Computed values

polar Pca2₁ phase of ZrO2 with 6.25 cat.% Sc and 3.12 cat.% Mo, cell and ions relaxed to zero stress, single Zr29Sc2MoO64 SQS cell by LDA (remark: not checked against measurements) => K_VRH 214 GPa, arithmetic mean of the Voigt and Reuss shear moduli 107 GPa
Yb-doped monoclinic HfO2 (P21/c) with Yb on 18.8% of cation sites and charge-compensating vacancies on 4.69% of O sites, cell and ions relaxed to zero stress, single Hf26Yb6O61 SQS cell by r²SCAN+rVV10 (remark: not checked against measurements) => K_VRH 184 GPa, arithmetic mean of the Voigt and Reuss shear moduli 90 GPa
monoclinic (P21/c) Hf0.5Zr0.5O2 with Zn on 9.38% of the cation sites and compensating vacancies on 4.69% of the O sites, stress-free, one quasi-random Zr15Hf14Zn3O61 cell by r²SCAN+rVV10 (remark: not checked against measurements) => K_VRH 196 GPa, arithmetic mean of the Voigt and Reuss shear moduli 84 GPa
polar Pca2₁ phase of ZrO2 with 12.5 cat.% Dy and compensating vacancies on 3.12% of O sites, cell and ions relaxed to zero stress, single Zr28Dy4O62 SQS cell by PBEsol (remark: not checked against measurements; a more distorted form of the stress-free polar phase is lower) => K_VRH 202 GPa, arithmetic mean of the Voigt and Reuss shear moduli 86 GPa
Si-doped Pca21 HfO2, 12.5% of cation sites, with (100)-layered dopants occupying adjacent cation planes in sequence, Hf28Si4O64 supercell, zero stress by r²SCAN+rVV10 (remark: not checked against measurements) => K_VRH 218 GPa, arithmetic mean of the Voigt and Reuss shear moduli 107 GPa
polar orthorhombic (Pca21) Hf0.5Zr0.5O2 with Ti on 3.12% of the cation sites, cell and ions relaxed to zero stress, single Zr16Hf15TiO64 SQS cell by r2SCAN (remark: not checked against measurements) => K_VRH 197 GPa, arithmetic mean of the Voigt and Reuss shear moduli 109 GPa
polar orthorhombic (Pca21) HfO2 with Ca on 9.38% of the cation sites and compensating vacancies on 4.69% of the O sites, stress-free, one quasi-random Hf29Ca3O61 cell by PBEsol (remark: not checked against measurements; the polar phase is strongly distorted; a more distorted form of the stress-free polar phase is lower) => K_VRH 193 GPa, arithmetic mean of the Voigt and Reuss shear moduli 80 GPa
monoclinic (P21/c) ZrO2 with Tm on 12.5% of the cation sites and compensating vacancies on 3.12% of the O sites, stress-free, one quasi-random Zr28Tm4O62 cell by r²SCAN+rVV10 (remark: not checked against measurements) => K_VRH 197 GPa, arithmetic mean of the Voigt and Reuss shear moduli 85 GPa